compound; case; functional; remark; volume of the Voronoi polyhedron around the W solute [Å^3]
W substituting for Ru at the coincidence interface of RuAl(110) with Si-terminated 3C-SiC(111); most stable site, one solute atom per 1.64 nm², matched at 13:20 surface cells, rotated by 16.1°, SiC strained by 0.8% and -1.3%; r²SCAN; "an idealized interface, with no sites tried inside the SiC; the host has moments that may be an artifact"; 14.8